First-principles data

Compound; Symmetry; System; Method; N(E) within ~0.4 eV of EF [states/eV per atom]
LaHf2Ir2; I4/mmm; neutral Hf-on-La antisite, 25-atom cell; r2SCAN+SOC; 0.766